Computed values

* CsSb2Br7 (I4/mmm): r²SCAN+rVV10 mean electron mass 0.21 m_e
* In3PS2 (P3m1): r²SCAN+rVV10 mean electron mass 0.14 m_e
* C10H8 (P21/c): r²SCAN+rVV10 mean electron mass 4.94 m_e
* magnesium thioaluminate (R-3m): r²SCAN+rVV10 mean electron mass 0.48 m_e